{"formula": "CsTb7Ni4Cu12Si14Sb2", "sg": "P4/mmm, No. 123", "xc": "r²SCAN", "shear modulus [GPa]": 53, "Young's modulus [GPa]": 133}